| Crystal | Symmetry | Functional | Volume [A^3/atom] |
|---|---|---|---|
| trigonal Pt3Ni4Ge4 | P3m1 | PBEsol | 14 |